formula & symmetry & case & method & remark & result \\
\hline
hydroxylated α-Al$_{2}$O$_{3}$(0001) (15.3 bridging OH/nm²) & - & band of the Mo-F stretch of F bonded to Mo (2 modes per cell) at the reacting site before the step O-MoF5* + H2O → O-MoF4(OH)* + HF (earlier: MoF6 binds at O-H and loses F as HF), computational cell 1.4 nm² in area & r2SCAN+rVV10 & not checked against measurements & IR intensity per cell with the field normal to the surface 94 km/mol \\
wurtzite AlN with Zn on 16.7% of the cation sites and Ti on 16.7% of the cation sites & - & (0001) film at +3% biaxial strain, one quasi-random Al32Zn8Ti8N48 cell & r2SCAN+rVV10 & - & average Bader charge per Al atom 2.49 e; average Bader charge per Zn atom 1.11 e; average Bader charge per Ti atom 2.05 e; average Bader charge per N atom -2.19 e \\
a-In–Ga–Zn–O with cation ratio In:Ga:Zn = 1:3:2 & - & O atom (bonded to 2 Ga and 1 Zn; 2.74 Å from the defect) at an O vacancy (charge 0; the missing O was bonded to 3 In and 1 Ga; nearest metals Ga at 1.7 Å, In at 2.2 Å, In at 2.5 Å, In at 2.6 Å and Zn at 3.1 Å) & HSE06 on r2SCAN geometries & such values missed their lab check; a learned potential made the glass & oxygen-17 quadrupolar coupling C_Q 4.18 MHz \\
one Ru atom on a free-standing h-BN sheet, one layer thick, with a 21.8° grain boundary built from 5-7 dislocation cores with N-N bonds & - & transition state for permeation through the layer & r2SCAN+rVV10 & the highest hop lies on one face, not in the crossing & z − z$_{mid}$, with z$_{mid}$ the mid-plane of the sheet 1.88 Å; q$_{Bader}$(Ru) 0.38 e; Hirshfeld spin population of Ru, N↑ − N↓ 1.98 Bohr magnetons; net magnetic moment (spin) 2 Bohr magnetons; minimum Ru–N separation 1.96 Å; minimum Ru–B separation 2.20 Å \\
RhO(chd) adsorbed on Rh(211) & - & chd: 1,3-cyclohexadiene & optB88-vdW//rev-vdW-DF2 & the same calculation in rev-vdW-DF2 missed its lab check & reaction energy to form it from solid rhodium and gaseous CH$_{4}$, H$_{2}$O and H$_{2}$ 4.46 eV \\
Ca and Sn co-doped wurtzite AlN (8.33% and 8.33% of cation sites, respectively) & - & zero pressure, one Al$_{40}$Ca$_{4}$Sn$_{4}$N$_{48}$ SQS & HSE & - & clamped static relative permittivity perpendicular to the c axis 8.47; clamped static relative permittivity along the c axis 10.24 \\
gas-phase dissociative ionization e⁻ + WF6(NHMe2) → WF5(NHMe2)⁺ + F + 2 e⁻ & - & - & r2SCAN-D4//ωB97X-D3(BJ) & not checked against measurements & E$_{th}$ (thermochemical, 0 K) 11.83 eV \\
a-In–Ga–Zn–O with cation ratio In:Ga:Zn = 4:2:3 & - & In atom (bonded to 6 O at 2.05 to 2.33 Å), quenched structure 2, no defects & LAK on r2SCAN geometries & such values missed their lab check, which had only other elements; a learned potential made the glass & ¹¹⁵In NMR quadrupolar coupling parameter C_Q -230 MHz \\
Al$_{8}$Mo$_{3}$ & C2/m & molybdenum antisite on the aluminum site, site symmetry m, multiplicity 4, lowest of such forms found, monoclinic angle β = 101° & PBEsol + dilute-defect thermodynamics with r2SCAN vibrations & not checked against measurements & log10 of the equilibrium defect concentration per lattice site at 400 °C in the stoichiometric crystal -12.0; log10 c$_{eq}$ (per lattice site) at 400 °C, Al-rich by 0.2 at.% -21.8; log10 c$_{eq}$ (per lattice site) at 400 °C, Mo-rich by 0.2 at.% -2.7 \\
pair of neutral Cl and K atoms in vacuum & - & lowest-lying electronic state obtained & scalar-relativistic r2SCAN & - & energy of the HOMO with the atoms 0.15 Å apart -5.20 eV; energy of the HOMO with the atoms 0.2 Å apart -4.34 eV; energy of the HOMO with the atoms 0.25 Å apart -3.60 eV; energy of the HOMO with the atoms 0.3 Å apart -2.97 eV; energy of the HOMO with the atoms 0.35 Å apart -1.61 eV; energy of the HOMO with the atoms 0.4 Å apart -1.63 eV \\
amorphous InGaZnO4 (cooled at 3 K/ps) & - & O atom (neighbours Zn at 1.87 Å (which has 4 O), Ga at 1.93 Å (5 O), In at 2.09 Å (5 O)), defect-free, quenched sample 5 & LAK ΔSCF on r2SCAN geometries & not checked against measurements; a learned potential made the glass & XPS chemical shift ΔE$_{b}$ of the O 1s level relative to its mean in the defect-free film -0.36 eV \\
a 5-layer stack of WS2 in AbA BcB CbC AcA CaC stacking & - & sites lettered from the bottom, anions in capitals & r2SCAN+rVV10 & not checked against measurements & change in average atomic-site electrostatic potential from layer 4 to layer 5 (numbered from the bottom up) -7.2 mV; upward e⁻ transfer (layer 4 → layer 5) 0.11 ×10¹² cm⁻² \\
β-Si$_{3}$N$_{4}$(0001) with surface group densities of 6.0 nm⁻² (OH) and 6.0 nm⁻² (NH) & - & reaction O-H* + Hf(MeCp)2Me(OMe) → O-Hf(MeCp)2Me* + MeOH (Hf(MeCp)2Me(OMe) = methoxo(methyl)bis(methylcyclopentadienyl)hafnium), 1.50 nm² of surface per supercell & r2SCAN+rVV10 & not checked against measurements; the slab has a lower form & ΔE$_{r}$ for forming the adsorbed products from the non-interacting reactants -0.64 eV; reaction energy including product desorption, relative to the separated reactants -0.45 eV; ΔE$_{r}$ for non-interacting reactants going to non-interacting products, with the surface annealed -0.57 eV; energy cost of desorbing the volatile by-product 0.19 eV \\
gallium zinc oxide (amorphous, 1 Ga per 2 Zn) & - & Zn atom (bonded to 4 O at 1.92 to 2.12 Å), quenched structure 1, no defects & r²SCAN & such values missed their lab check; a learned potential made the glass & nuclear quadrupole coupling constant C_Q of ⁶⁷Zn -19.9 MHz; quadrupole asymmetry parameter η 0.60 \\
a 5-atom Al cluster on Pt(111) & - & unreacted with the surface & r2SCAN+rVV10 & this method missed its lab check; the program warned about an electronic state & energy of the heaped or upright form less the flat-lying form 1.81 eV \\
system of two uncharged Tc atoms in free space & - & lowest electronic state found, classical scattering, repulsive part of the potential, vs. center-of-mass energy & scalar-relativistic ωB97M-V & not checked against measurements & momentum-transport cross section for collisions at 100 eV 4.35 Å²; momentum-transport cross section for collisions at 300 eV 2.96 Å²; momentum-transport cross section for collisions at 1000 eV 1.76 Å²; momentum-transport cross section for collisions at 3000 eV 0.942 Å² \\
gaseous SiMe2(SiH3) & - & name: dimethyl(silyl)silicon & ωB97X-D3(BJ) & - & zero-point energy E$_{ZP}$ 2.692 eV \\
Mo & Im-3m & Mn on Mo's site & RPBE + defect scattering theory & it's magnetic in only some functionals & residual resistivity per atomic percent in the dilute limit 3.62 μΩ cm per at.% \\
adsorbate-free Co(0001) surface & - & ordered monolayer of the sulfonic acid C4H10O3S (R-SO3H → RSO3* + ½ H2, R = butyl) & rev-vdW-DF2 & this kind of calculation missed its lab check & coverage Γ of lowest E per molecule (tested at 3.17, 3.81 and 4.76) 4.76 molecules/nm² \\
reaction GaClI$_{2}$(g) → GaI$_{2}$(g) + Cl(g) & - & - & PBE0-D3(BJ)//ωB97X-D3(BJ) & not checked against measurements & 0 K bond dissociation energy 3.91 eV \\
gas-phase dissociative ionization e⁻ + SiMe2(NEt2) → SiMe2⁺ + NEt2 + 2 e⁻ & - & - & CCSD(T)//ωB97X-D3(BJ) & not checked against measurements & E$_{th}$ (thermochemical, 0 K) 10.74 eV \\
SiCl adlayer on Si-terminated TaSi$_{2}$(10$\bar{1}$2) & - & slab area 1.53 × 10⁻¹⁴ cm² per cell & rev-vdW-DF2 & the surface itself rearranges & work function at a coverage of 11.1 per nm² 5.41 eV; Bader net charge per adsorbed species (mean) at 11.1/nm² -0.12 e \\
indium-doped wurtzite AlN (33.3% of cation sites) & - & (0001) growth plane, -2% biaxial strain, one quasi-random Al$_{32}$In$_{16}$N$_{48}$ simulation cell, free of domain walls & LDA & the same calculation in r2SCAN+rVV10 missed its lab check & clamped-film piezoelectric coefficient d$_{33}$,f along the film normal 2.77 pm/V \\
[MoO$_{2}$(C$_{2}$H$_{4}$NO$_{2}$)(OH)(H$_{2}$O)] (solvent: water) & - & octahedral, singlet, ligand bound by 1 O on N and 1 carbonyl O, protonated at amide N; ligand, in any protonation state: acetohydroxamate & B3LYP-D4/C-PCM with 12 explicit outer waters & - & H-bond count with outer waters (solute as acceptor) 5 \\
bare TiN(100) slab & - & reaction SiH2I2 → SiH2I* + I* at a full inhibitor layer of butanethiol (bound by BuSH → C4H9S* + ½ H2; 5.6 per nm²), less one molecule per cell,, 1.78 nm² of surface per supercell & optB88-vdW//r2SCAN+rVV10 & not checked against measurements; the reference layer relaxed to a lower form & ΔE$_{r}$ for forming the adsorbed products from the non-interacting reactants -0.58 eV \\
the gas-phase reaction Y(NEtMe)3 → YH(NEtMe)2 + MeN=CHMe & - & - & transition-state theory on CCSD(T)//PBE0-D3(BJ) & not checked against measurements; the saddle lies below the separated products & common logarithm of the unimolecular rate coefficient in the high-pressure limit (s⁻¹), 200 °C 0.9; common logarithm of the unimolecular rate coefficient in the high-pressure limit (s⁻¹), 300 °C 4.3; common logarithm of the unimolecular rate coefficient in the high-pressure limit (s⁻¹), 400 °C 6.8 \\
bare RuAl(110) & - & surface Ru atom (bonded to 6 Al and 4 Ru, and to Mo of the adsorbate; level with the adsorbate-free surface's top heavy atom) beside reacted MoOCl4 (split into Cl3MoO (on Al and Ru) and Cl (on Al and Ru)), coverage 1.00 per nm² & RPBE ΔSCF on r2SCAN+rVV10 geometries & its lab check passed, but had no case like this; its calibration, in a metal, may not carry over; other products may be lower & Ru 3d5/2 core-level binding energy relative to E$_{F}$ (calibrated against one experimental peak) 279.29 eV \\
Si$_{44}$O$_{66}$ model of amorphous SiOₓ with x = 1.5 & - & reaction Si-Si + NH3 → Si-NH2 + H-Si of one molecule with one Si-Si bond, at one 2.42 Å Si–Si bond selected for a low-lying TS, attacked centre linked to 2 O and 2 Si, leaving centre to 2 O and 2 Si with its back bonds at 102°, 111° and 117° to that bond & r2SCAN on r2SCAN+rVV10 geometries & not checked against measurements; the glass is a bond-switching model & E(pre-reaction complex) − E(empty glass) − E(free molecule) -0.02 eV \\
Cu & Fm$\bar{3}$m & W_Cu at the (111) extrinsic stacking fault & r²SCAN & - & Bader charge on W at the site closest to the fault plane 0.59 e; shortest interatomic distance from W at the site adjacent to the fault plane (closest site) 2.563 Å; Bader charge on W in the bulk-like region far from the fault 0.58 e; W nearest-neighbour distance far from the fault plane 2.564 Å; relaxation volume far from the fault 5.8 Å^3 \\
amorphous SiO$_{2}$ with an amorphous HfO$_{2}$ overlayer & - & Si atom (bonded to 3 O at 1.71 to 1.87 Å; 1.6 Å from the defect's centre; 2.1 Å into the amorphous SiO2 from the interface) at an O vacancy (charge -2; 3.1 Å into the amorphous SiO2 from the interface) in a stack & r2SCAN ΔSCF on HSE06 geometries & atoms' shifts narrowly missed their lab check; one small model of the interface; the frozen core made Si's shifts 12% too large in test molecules & Si 2p core-level shift relative to the same atom in the defect-free structure -3.40 eV \\
amorphous InGaZn$_{4}$O$_{7}$ with an amorphous Al$_{2}$O$_{3}$ overlayer & - & Ga atom (bonded to 5 O at 1.84 to 2.01 Å; 4.6 Å into the amorphous InGaZn4O7 from the interface) in a stack & PBEsol ΔSCF on HSE06 geometries & atoms' shifts narrowly missed their lab check; one small model of the interface & Ga 2p chemical shift from the average binding energy in the bulk-like region of the amorphous InGaZn$_{4}$O$_{7}$ -0.10 eV; initial-state contribution to the Ga 2p core-level shift relative to the mean line inside the amorphous InGaZn$_{4}$O$_{7}$ -0.14 eV; total minus initial-state Ga 2p core-level shift (both relative to the mean line inside the amorphous InGaZn$_{4}$O$_{7}$) 0.04 eV \\
zinc-blende BP & F$\bar{4}$3m & sodium interstitial defect, charge state +1, free-carrier scattering neglected, defect concentration 1 × 10²⁰ cm⁻³ & PBEsol (partly with r2SCAN force constants) + T-matrix and Boltzmann transport & the same calculation in r2SCAN missed its lab check on dopants that give free carriers & κ$_{ph}$ at T = 200 K 406 W/(m·K); κ$_{ph}$ at T = 400 K 182 W/(m·K); κ$_{ph}$ at T = 600 K 127 W/(m·K) \\